{"compound": "a bilayer of α-In2Se3 (fourfold side down) sliding from AbBcA BaAcB to AbBcA CbBaC stacking", "system": "sites lettered from the bottom, anions in capitals", "method": "rev-vdW-DF2", "remark": "not checked against measurements; rough, as the gap is nearly or fully closed; a layer's own planes slip at some shifts, so it may keep its form only by symmetry", "change in the vacuum-to-vacuum electric potential difference, top minus bottom [mV]": -36.7, "2D switchable OOP polarization (half the absolute change in dipole moment per area) [pC/m]": 0.162}
{"compound": "parallel-aligned WS2 bilayer undergoing in-plane interlayer translation from AbA BcB to AbA CaC registry", "system": "in-plane lattice strained -2% along both axes, site letters run upward, cations lowercase and anions uppercase", "method": "HSE06-D3(BJ) on r²SCAN+rVV10 geometries", "remark": "not checked against measurements", "change in the vacuum-to-vacuum electric potential difference, top minus bottom [mV]": 84.0, "2D switchable OOP polarization (half the absolute change in dipole moment per area) [pC/m]": 0.372}